We ran PBEsol ΔSCF on r²SCAN+rVV10 geometries on a surface Mo atom (bonded to H and 10 Mo, and to C and Ru of the adsorbate; 0.1 Å above the adsorbate-free surface's top heavy atom) beside intact adsorbed (2,4-dimethylpentadienyl)(ethylcyclopentadienyl)ruthenium on bare Mo(110) (coverage 0.89 per nm²) (remark: its lab check passed, but had no case like this; partly dissociated, with a bond stretched by over 18%) and found that its molybdenum 3d5/2 electron binding energy below the Fermi level after calibration against a single experimental peak is 227.74 eV and its Mo 3d5/2 core-level shift with respect to the substrate line is -0.16 eV.